Simulation summary

1. Ru2Al3 in I4/mmm, Sc migration by the vacancy mechanism, on Al's site, paired with a vacancy of Al: r2SCAN (remark: not checked against measurements) solute-vacancy binding energy (positive if they attract) 0.10 eV
2. alpha-aluminum(III) oxide in R-3c, zinc–hydrogen complex (Zn(Al)–Hᵢ), charge +2, spin 1, about C1 symmetry, nucleus: O with 3 Al at 1.88 to 2.00 Å, 2.72 Å from the atom with the most spin: HSE06 isotropic ¹⁷O hyperfine coupling a -26.0 MHz, axial ¹⁷O hyperfine coupling b (A∥ = a + 2b) -59.2 MHz, quadrupole coupling eQVzz/h of ¹⁷O -12.2 MHz, field-gradient asymmetry η 0.19, net spin on the atom (in its Voronoi cell) 0.763 electrons, net s spin on the atom (in its PAW sphere) 0.012 electrons
3. Fe/Os(0001) (single adatom): r2SCAN+rVV10 distance to the nearest Os atom (at its lowest site) 2.45 Å, height above the clean surface's outermost atom (at its lowest site) 1.85 Å, Bader charge (at its lowest site) 0.47 e, magnitude of its Hirshfeld spin moment (at its lowest site) 3.33 μB, energy in the hcp hollow less that in the fcc hollow -0.174 eV
4. solid-phase BeCl₂, framework structure, space group I41/acd, Z = 16 per primitive cell: r2SCAN+rVV10//rev-vdW-DF2 (remark: the same calculation in rev-vdW-DF2 missed its lab check on differences between like compounds; melting and decomposition are ignored) log10 of the vapor pressure in Pa (25 °C) -9.7, log10 of the vapor pressure in Pa (250 °C) 0.5, log10 of the vapor pressure in Pa (300 °C) 1.7, log10 of the vapor pressure in Pa (350 °C) 2.8, sublimation temperature at a vapor pressure of 1 Torr 590 K